Calculated properties

| compound | symmetry | case | theory | theoretical minimum vertical band gap [eV] |
|---|---|---|---|---|
| Si3Ge5 | P-43m | +1% biaxial strain in the (001) plane, other dimensions held | PBE0@PBE | 1.622 |